## ZnAs2O4 (P42/mbc)
DFT (r2SCAN) results
ΔEf: -1.38 eV atom⁻¹

## TmPd2Si (Pnma, no. 62)
DFT (r2SCAN) results
ΔEf: -1.03 eV atom⁻¹

## Li4Mg2PbSn (P-4m2, no. 115)
DFT (r2SCAN) results
ΔEf: -0.37 eV atom⁻¹

## Na2(SH)I (P21/m)
DFT (r2SCAN) results
ΔEf: -1.08 eV atom⁻¹

## La2ZnZrO6 (R-3, no. 148)
DFT (r2SCAN) results
ΔEf: -3.28 eV atom⁻¹

## SrMg4Au5 (P4/mmm, no. 123)
DFT (r2SCAN) results
ΔEf: -0.61 eV atom⁻¹

## V2O5 (P-1, no. 2)
DFT (r2SCAN) results
ΔEf: -2.38 eV atom⁻¹
measured: V2O5 (orthorhombic, Pmmn): formation enthalpy = -1551 kJ/mol (298 K)

## Ca2CuIn3 (Cm)
DFT (r2SCAN) results
ΔEf: -0.46 eV atom⁻¹